Computed values

| Crystal | Symmetry | Case | Functional | Remark | Result |
|---|---|---|---|---|---|
| Ba-substituted perovskite SrTiO3 (1 Ba on Sr sites per 4 formula units) | - | (001) film at -2% biaxial strain, space group Cmm2, pseudocubic axes a ≤ b, single domain at 0 K and fixed strain | r2SCAN+rVV10 with PBEsol's Born charges and ε∞ | this method missed its lab check; for one orientation of the dopants; the cell is polar, so this may be a frozen ferroelectric's response; its symmetry isn't settled; r2SCAN+rVV10 missed a lab check of how strain shifts anatase's soft mode; omits the quantum motion that keeps real SrTiO3 non-polar | induced out-of-plane polarisation at a field of 1 MV/cm, in the softer sense 4.37 μC/cm²; energy stored per unit volume at a through-thickness field of 1 MV/cm of the softer polarity 2.20 J/cm³ |
| aminated m-HfO2(001) with 3.8 bridging NH2 and 3.8 bridging OH per nm² | - | etch step *Hf + *OH + HF(g) → *Hf-F + H2O(g) (HF turning OH into H2O), surface area of 1.06 nm² per cell | rev-vdW-DF2//r2SCAN+rVV10 | not checked against measurements; other bonds change too; the surface is metastable, as it has a lower form | reverse barrier from the adsorbed products 0.25 eV; highest overall barrier between any state and a later state, with the desorption step counted 0.27 eV |
| CuAl2 | I4/mcm | atomic site-swapping disorder, S_LRO = 0.74, versus 1 for the ordered crystal and 0 for random site occupancy | r2SCAN on PBEsol geometries | - | approx. Cu share of PDOS(EF) 55 %; approx. Al share of PDOS(EF) 45 % |
| gas-phase dissociative ionization e⁻ + SiH3(OMe) → SiH2(OMe)⁺ + H + 2 e⁻ | - | - | B2GP-PLYP-D3(BJ)//ωB97X-D3(BJ) | not checked against measurements | thermodynamic threshold energy at 0 K 10.77 eV |
| the reaction IrCl* + H* → Ir* + HCl* on Ir(111) | - | - | optB88-vdW//rev-vdW-DF2 | the same calculation in rev-vdW-DF2 missed its lab check; only an estimate, as no saddle converged; the top lies below the separated reactants or products | ΔE‡ from the separately adsorbed reactants 1.99 eV |
| MgZn7Se8 | F-43m | titanium incorporated on the magnesium sublattice (Ti_Mg), ordered phase of the alloy | HSE06 | a further charge may be stable; this method missed its lab check | maximum stable charge state, q_max 2 e; lowest stable charge state q 0.00 e |
| a-Al2O3 with an OH site density of 7.2 sites/nm² | - | reaction PhSH → SPh* + H* (by S-H scission; PhSH = benzenethiol), A = 1.11 nm² per cell | ωB97M-V//r2SCAN+rVV10 | not checked against measurements; one patch of a glass that a learned potential made; the slab has a lower form | adsorbed-product state energy with respect to the isolated reactants -0.99 eV |
| amorphous Zr2Al2O7 | - | reaction Zr-O + HF → Zr-F + H-O of one molecule with one Zr-O bond, at one 2.12 Å bond picked for a low transition state, with the attacked Zr bonded to 6 O, and the leaving O to 2 Al and 1 Zr at angles of 108° and 130° to the bond | PBE0-D3(BJ) on r2SCAN+rVV10 geometries | the same calculation in r2SCAN+rVV10 missed its lab check on reaction energies; a learned potential made the glass; other bonds change too; the search is unsure in glasses with a metal; the molecule falls apart with no barrier; the attacked bond doesn't fully break | energy of the product minus that of the free molecule plus the empty glass -0.79 eV |
| gaseous GeMe3(OSiH3) | - | name: trimethyl(siloxy)germane | binary-encounter-Bethe (BEB) theory on Hartree-Fock orbitals with an ωB97M-V threshold | not checked against measurements | total ionisation cross section σ_ion for 70 eV electrons 17.0 Å²; total ionisation cross section σ_ion for 100 eV electrons 16.5 Å²; total ionisation cross section σ_ion for 200 eV electrons 12.9 Å²; total ionisation cross section σ_ion for 500 eV electrons 7.51 Å²; total ionisation cross section σ_ion for 1000 eV electrons 4.53 Å² |
| (0001) surface of LaF3 | - | reaction La(PMe3)* + 3 F* → La vacancy + LaF3(PMe3)(g) at a top La atom (originally bonded to 9 F), surface area of 1.33 nm² per cell | r2SCAN+rVV10 | not checked against measurements | energy to desorb the etch product 6.35 eV |
| the gas-phase ion-pair formation e⁻ + InPhCl2 → InCl2⁻ + Ph⁺ + e⁻ | - | - | PBE0-D3(BJ)//ωB97X-D3(BJ) | not checked against measurements | thermodynamic threshold energy at 0 K 8.01 eV |
| the L12 Al3Sc(111) / 3.5 O atoms per nm² / L12 Al3Sc(111) junction | - | listed from the bottom up, close-packed rows parallel, the two leads aligned | LAK + Landauer transport | the same calculation in r2SCAN missed its lab check on sharp joins of pure metals; an idealized interface | specific resistance 1.19 fΩ m²; average electron reflection coefficient 39.1 %; Landauer–Büttiker conductance per unit area 0.3287 ×10¹⁵ S/m² |
| Mo3Al | Pm-3n | Mo_Al–V_Al defect complex | r2SCAN + transition-state theory with r2SCAN vibrations | this method missed its lab check on diffusion in compounds | log10 of the defect diffusion coefficient in cm²/s at 300 °C -33.6 |
| ScRhGe | Pnma | r2SCAN-optimized geometry with lattice parameters b < a < c | r²SCAN | - | average carrier speed at the Fermi level 3.81 ×10⁵ m/s |
| single Co atom adsorbed on a two-monolayer pseudomorphic Co film on Cu(100) | - | - | PBEsol | the added element's arrangement is assumed | nearest-neighbor Co distance at the lowest-energy site 2.30 angstrom; height h at the preferred adsorption site, above the top atom of the clean surface 1.50 angstrom; Bader charge in the ground-state adsorption site -0.01 e; adatom local spin magnetic moment, magnitude, by Hirshfeld analysis at the energetically most favourable site 2.10 μ_B |
| bare Mo(110) surface | - | ordered monolayer of the alkyne C6H10 (R-C≡CH → RCC* + ½ H2, R = butyl), molecules packed at 4.09 per nm², 2 to a cell | optB88-vdW on rev-vdW-DF2 geometries | not checked against measurements | per-molecule reaction energy ΔEr (from the uncoated surface and gaseous reactant, ΔEr < 0 favorable) -3.56 eV |
| amorphous ternary oxide containing indium and gallium in a mole ratio of 1 to 5 | - | Ga atom (bonded to 4 O; 3.96 Å from the defect) at an O vacancy holding one H (charge +1; as H on metal; the missing O was bonded to 3 Ga; nearest metals Ga at 1.8 Å, Ga at 1.8 Å, Ga at 2.2 Å, Ga at 3.5 Å and Ga at 3.9 Å) | r²SCAN | not checked against measurements; a learned potential made the glass; without the cell's charged background, about 0.2 eV higher per unit of positive charge; with the core hole its sign may differ | initial-state Ga 1s core-level binding energy shift relative to the Ga average in the defect-free film -0.03 eV; Ga 1s BE shift (initial state only, same atom, defective minus pristine) 0.08 eV |
| gaseous Ca(OH)⁻ | - | singlet, anion of: hydroxocalcium | ωB97X-D3(BJ) | - | harmonic frequency ω_1 (of 4 modes, lowest first) 252 1/cm; harmonic frequency ω_2 (of 4 modes, lowest first) 265 1/cm; harmonic frequency ω_3 (of 4 modes, lowest first) 538 1/cm; harmonic frequency ω_4 (of 4 modes, lowest first) 4001 1/cm |
| K adatom defect in free-standing monolayer phosphorene | - | - | r2SCAN+rVV10 with spin–orbit coupling | depends on the cell's size; a carrier spreads over the cell; such values missed their lab check | (1+/0) thermodynamic transition level above the valence band edge 0.59 eV; (1+/0) thermodynamic transition level below the conduction band edge 0.45 eV; Fermi-level position of the +1/0 charge-state transition, with the vacuum level as zero -4.61 eV |
| the gas-phase dissociation RuF2(CO) → RuF2 + CO | - | - | ωB97M-V//ωB97X-D3(BJ) | not checked against measurements | BDE at 0 K 0.93 eV |
| copper interstitial in amorphous Zn2SiO4 | - | charge state +1, EF at midgap, averaged over the lowest-energy site of each cell | DD-PBE0 on r2SCAN geometries | not checked against measurements; a learned potential made the glass | formation energy with μ_Cu set to the energy of an isolated Cu atom -3.18 eV |
| (0001)-oriented wurtzite-type GaN between Zr-terminated ZrB2(0001) electrodes at zero bias | - | 8 cation layers thick, AlB2-type ZrB2 strained to match the film, abrupt interfaces, single domain | RPBE on r2SCAN+rVV10 geometries | the same calculation in HSE06 missed its lab check; carriers spilled into the film in r2SCAN+rVV10, so barriers and fields reflect a pinned band edge, not the interface; in GaN, electron barriers came out too high and hole barriers too low | electron injection barrier at the electrode from which the polarization points away -1.00 eV; electron Schottky barrier height with polarization pointing toward the interface 0.44 eV; p-type Schottky barrier with polarisation pointing away from the interface 2.98 eV; hole Schottky barrier height with polarization pointing toward the interface 1.54 eV |
| gas-phase dissociative attachment (e + CuF(OH) → OH + CuF⁻) | - | - | CCSD(T)//ωB97X-D3(BJ) | not checked against measurements | thermodynamic threshold energy at 0 K 1.58 eV |
| gaseous ZrCl(NH2)2 | - | name: diamidochlorozirconium | binary-encounter-Bethe (BEB) theory on Hartree-Fock orbitals with an ωB97M-V threshold | not checked against measurements; Hartree-Fock's electronic state may differ from DFT's | maximum total EI cross section 13.0 Å²; E(σ_max) for electron-impact ionization 72 eV |
| gas-phase dissociation InH(NEt2)⁺ → In(NEt2)⁺ + H | - | - | ωB97M-V//ωB97X-D3(BJ) | not checked against measurements | dissociation energy at 0 K 1.83 eV |
| amorphous mixed oxide of indium, gallium and zinc in the atomic proportions 2:1:1 | - | O atom (bonded to 3 In and 1 Zn; 2.67 Å from the defect) at interstitial H (charge -1; as H on metal; nearest metals Zn at 1.6 Å, In at 1.8 Å, In at 3.2 Å, In at 3.4 Å and Ga at 3.5 Å) | HSE06 on r2SCAN geometries | such values missed their lab check; a learned potential made the glass; usually not the lowest form at this charge; includes a lasting rearrangement of the glass | ¹⁷O quadrupolar coupling constant C_Q 5.39 MHz |
| O at the coincidence-lattice interface between Cu(111) and Si-terminated 3C-SiC(111) | - | area per solute 0.72 nm², supercell with 13:9 surface cells, rotation angle 13.9°, in-plane strains in SiC of -1.4% and -1.4% | PBEsol | the same calculation in r2SCAN missed its lab check; an idealized interface, with no sites tried inside the SiC; the conductor would break within itself first; includes a transfer of charge that parted faces wouldn't have | ΔW_sep per solute atom (Rice-Wang), solute on the SiC fracture surface, negative for embrittlement -2.15 eV |
| α-cristobalite SiO2(101) with 4.9 Si-CH3 per nm² | - | recoil ejection of O from the surface, one trajectory with 11.92 eV imparted along the outward normal to O lying 2.45 Å below the uppermost atom and held to the surface by 2 O-Si bonds, 1.63 nm² surface cell at 0 K | r2SCAN molecular dynamics | - | atomic-sphere magnetic moment of the O at t = 4.61 fs 0.00 μ_B; atomic-sphere magnetic moment of the O at t = 9.96 fs 0.00 μ_B; atomic-sphere magnetic moment of the O at t = 15.84 fs 0.40 μ_B; atomic-sphere magnetic moment of the O at t = 26.27 fs 1.15 μ_B; atomic-sphere magnetic moment of the O at t = 39.77 fs 1.31 μ_B; atomic-sphere magnetic moment of the O at t = 56.27 fs 1.40 μ_B |
| amorphous In-Ga-Zn oxide (In:Ga:Zn = 10:1:1) | - | O atom (bonded to 3 In at 2.06 to 2.11 Å) (the lower in coupling of 2 such), defect-free, quenched sample 1 | HSE06 on r2SCAN geometries | such values missed their lab check; a learned potential made the glass | ¹⁷O quadrupolar coupling constant C_Q 5.42 MHz |
| a-SiO2-coated a-InGaZnO4 | - | O atom (bonded to 2 Ga at 1.82 to 1.92 Å and 1 In at 2.18 Å; 5.1 Å into the amorphous InGaZnO4 from the interface) in a stack | r2SCAN ΔSCF on HSE06 geometries | atoms' shifts narrowly missed their lab check; one small model of the interface | O 1s XPS peak shift towards higher binding energy from the average position inside the amorphous InGaZnO4 -0.15 eV |
| amorphous InGaZnO4 | - | O atom (bonded to 1 In, 1 Ga and 1 Zn; 3.06 Å from the defect) at an O vacancy holding two H (charge 0; as two H on metals; the missing O was bonded to 3 In and 1 Zn; nearest metals In at 2.1 Å, In at 2.3 Å, Zn at 2.3 Å, In at 2.4 Å and Zn at 2.9 Å) | HSE06 on r2SCAN geometries | such values missed their lab check; a learned potential made the glass; includes a lasting rearrangement of the glass | ¹⁷O quadrupolar coupling constant C_Q -3.79 MHz |
| TiSi2 | Fddd | germanium incorporated on the titanium sublattice (Ge_Ti) | r²SCAN | - | q_Bader(Ge) -0.11 e; Ge magnetic moment 0.0 μ_B; Ω_rel 6.1 Å3; closest Ge-Si contact 2.63 angstrom; closest Ge-Ti contact 3.17 angstrom |